{"compound": "Cs₉Ag₃As₂I₆", "space_group": "R-3m, No. 166", "method": "r²SCAN+rVV10", "atomic volume [Å^3/atom]": 42}